DFT results

Calculations on a Te atom occupying an O lattice site in monoclinic hafnium oxide in P2_1/c (3-fold Hf-coordinated O site, mean distance 2.08 Å, total magnetic moment 0 μB for q = 0 and 1 μB for q = -1) with DD-r2SCAN (remark: such values missed their lab check) yield a ΔE_rel at q = 0, initial geometry q = -1 of 1.04 eV, a mean number of phonons emitted (Huang–Rhys factor) on relaxing in charge state 0 from the charge -1 geometry of 30, an accepting-mode phonon energy ħΩ for charge state 0, along the 0/-1 configuration coordinate of 28 meV and an accepting-mode phonon energy ħΩ for charge state -1, along the 0/-1 configuration coordinate of 26 meV.